Mg2Hg2S3Se (11-20) in R3m, No. 160, 10.5 Å thin film by GGA-PBE => surface energy 0.32 J/m^2